Computed values

Compound	Space group	Functional	Reflectance (450 nm) [%]	Reflectance (550 nm) [%]	Reflectance (633 nm) [%]	Reflectance (650 nm) [%]
ScCo$_{2}$RuB	P4/mmm	r2SCAN	53	54	52	52
Ca$_{2}$BiSb$_{2}$	P4/mbm	r2SCAN+rVV10	51	52	49	48
BaPtBi	Imma	r2SCAN+rVV10	44	45	45	44
BaSrPt8B2	P6/mmm	r2SCAN	47	56	53	53